Computed values

gaseous H2O, name: water by B2GP-PLYP-D3(BJ)//ωB97X-D3(BJ) -> ionization energy without geometry relaxation 12.65 eV